With DFT (PBEsol), we obtain for α-gallium oxide (-0.75% uniaxial strain along [1-100]) a lattice parameter a of 4.982 Å, a lattice parameter c of 13.48 Å, a mass per unit volume of 6.412 g/cm^3, an average nearest-neighbor distance of 1.927 Å, a shortest O–X distance (X in the first shell) of 1.926 Å and a first-shell O bond distance (max.) of 2.086 Å. Measurements on unstrained Ga2O3 (α (corundum type), R-3c) find a = 4.979, c = 13.429 Å (297 K, X-ray diffraction). Measurements on unstrained Ga2O3 (α, R-3c) find a density of 6.4 g/cm³.
With DFT (PBEsol), we obtain for MnFeCoSn (F-43m) (-1.5% uniaxial strain along [110]) an electronic density of states near the Fermi level (within about 0.2 eV) of 0.802 states/eV per atom, a mean magnitude of the group velocity on the Fermi surface of 1.583 10⁵ m/s, a spin polarization near the Fermi level of 70.09 %, a largest local spin magnetic moment μ$_{spin}$ of 2.808 μ_B, an elastic strain energy of 1.973 meV per atom and a σ (uniaxial, tension positive) of -3.202 GPa.
With WC, we obtain for BiCaMg$_2$P (P3m1) (+2.4% biaxial strain in the (11-20) plane) a calculated electronic band gap of 0.34 eV.
With Tersoff (force field), we obtain for ordered Si$_{0.5}$Ge$_{0.5}$ (Cm) (-3% biaxial strain in the (010) plane, other dimensions held) an elastic strain energy of 27.24 meV per atom and a mean biaxial stress (tension positive) of -7.314 GPa.